{"formula": "(001) intermetallic Y2Pt6Al surface", "sg": "C2/m, monoclinic", "case": "18.0 Å slab", "xc": "r2SCAN", "average nearest-neighbor distance ⟨dNN⟩ [Å]": 2.574, "film thickness measured between the outermost atomic centers [Å]": 15.72, "minimum distance between any two atoms [Å]": 2.447}
{"formula": "(10-10) intermetallic Pd5Sn surface", "sg": "R32, rhombohedral", "case": "5.5 Å slab", "xc": "r2SCAN", "average nearest-neighbor distance ⟨dNN⟩ [Å]": 2.690, "film thickness measured between the outermost atomic centers [Å]": 4.154, "minimum distance between any two atoms [Å]": 2.620}